Calculated properties

BaGaMg2Pt [P4/mmm, No. 123] was studied in r²SCAN, where its imaginary part of the interband dielectric function at 3 eV equals 16 and its imaginary part of the interband dielectric function at 5 eV equals 4.0.
Within r²SCAN, YbPdZn [Pnma] is found to have an imaginary part of the interband dielectric function at 0.5 eV of 100, an imaginary part of the interband dielectric function at 0.75 eV of 69, an imaginary part of the interband dielectric function at 1 eV of 42, an imaginary part of the interband dielectric function at 1.25 eV of 28, an imaginary part of the interband dielectric function at 1.5 eV of 22 and an imaginary part of the interband dielectric function at 2 eV of 17.
NbSTa [P4/nmm, No. 129] was studied in r²SCAN, where its imaginary part of the interband dielectric function at 3 eV equals 13 and its imaginary part of the interband dielectric function at 5 eV equals 10.
Ag2Al3Zn [P63/mmc, No. 194] was studied in r²SCAN, where its imaginary part of the interband dielectric function at 3 eV equals 12 and its imaginary part of the interband dielectric function at 5 eV equals 3.0.
Within r²SCAN, Al8La3Pt3 [C2/m, No. 12] is found to have an imaginary part of the interband dielectric function at 0.5 eV of 67, an imaginary part of the interband dielectric function at 0.75 eV of 43, an imaginary part of the interband dielectric function at 1 eV of 38, an imaginary part of the interband dielectric function at 1.25 eV of 33, an imaginary part of the interband dielectric function at 1.5 eV of 29 and an imaginary part of the interband dielectric function at 2 eV of 22.
AlMo14W [P4/mmm, No. 123] was studied in r²SCAN, where its imaginary part of the interband dielectric function at 0.5 eV equals 90, its imaginary part of the interband dielectric function at 0.75 eV equals 59, its imaginary part of the interband dielectric function at 1 eV equals 86, its imaginary part of the interband dielectric function at 1.25 eV equals 46, its imaginary part of the interband dielectric function at 1.5 eV equals 33 and its imaginary part of the interband dielectric function at 2 eV equals 30.
Within r²SCAN, CaNi5Sb3 [Cmcm] is found to have an imaginary part of the interband dielectric function at 3 eV of 7.5 and an imaginary part of the interband dielectric function at 5 eV of 6.8.
AuGeN2V4 [P-6m2, No. 187] was studied in r²SCAN, where its imaginary part of the interband dielectric function at 3 eV equals 13 and its imaginary part of the interband dielectric function at 5 eV equals 9.2.
CaPt3B [P-6m2] was studied in r²SCAN, where its imaginary part of the interband dielectric function at 0.5 eV equals 18, its imaginary part of the interband dielectric function at 0.75 eV equals 15, its imaginary part of the interband dielectric function at 1 eV equals 61, its imaginary part of the interband dielectric function at 1.25 eV equals 38, its imaginary part of the interband dielectric function at 1.5 eV equals 32 and its imaginary part of the interband dielectric function at 2 eV equals 30.
Within r²SCAN, In4LaPd [Cmcm, No. 63] is found to have an imaginary part of the interband dielectric function at 3 eV of 13 and an imaginary part of the interband dielectric function at 5 eV of 6.3.
Within r²SCAN, GaMoTi2 [P4/mmm, No. 123] is found to have an imaginary part of the interband dielectric function at 3 eV of 22 and an imaginary part of the interband dielectric function at 5 eV of 11.
Ga7La3Ni2 [R-3m, No. 166] was studied in r²SCAN, where its imaginary part of the interband dielectric function at 0.5 eV equals 60, its imaginary part of the interband dielectric function at 0.75 eV equals 37, its imaginary part of the interband dielectric function at 1 eV equals 31, its imaginary part of the interband dielectric function at 1.25 eV equals 31, its imaginary part of the interband dielectric function at 1.5 eV equals 31 and its imaginary part of the interband dielectric function at 2 eV equals 27.
TiMo15 [Cmmm] was studied in r²SCAN, where its imaginary part of the interband dielectric function at 3 eV equals 24 and its imaginary part of the interband dielectric function at 5 eV equals 19.
Mg2Sr [Fd-3m, No. 227] was studied in r²SCAN, where its imaginary part of the interband dielectric function at 0.5 eV equals 54, its imaginary part of the interband dielectric function at 0.75 eV equals 57, its imaginary part of the interband dielectric function at 1 eV equals 38, its imaginary part of the interband dielectric function at 1.25 eV equals 21, its imaginary part of the interband dielectric function at 1.5 eV equals 13 and its imaginary part of the interband dielectric function at 2 eV equals 5.4.
CaNi6Sn6 [Immm, No. 71] was studied in r²SCAN, where its imaginary part of the interband dielectric function at 0.5 eV equals 66, its imaginary part of the interband dielectric function at 0.75 eV equals 35, its imaginary part of the interband dielectric function at 1 eV equals 30, its imaginary part of the interband dielectric function at 1.25 eV equals 29, its imaginary part of the interband dielectric function at 1.5 eV equals 19 and its imaginary part of the interband dielectric function at 2 eV equals 17.
Within r2SCAN+rVV10, In3Te [I4/mmm] is found to have an imaginary part of the interband dielectric function at 3 eV of 16 and an imaginary part of the interband dielectric function at 5 eV of 3.8.